Computed values

(101)-oriented β-molybdenum digermanide surface, 15.5 Å thick film; DFT-PBEsol; work function φ: 4.86 eV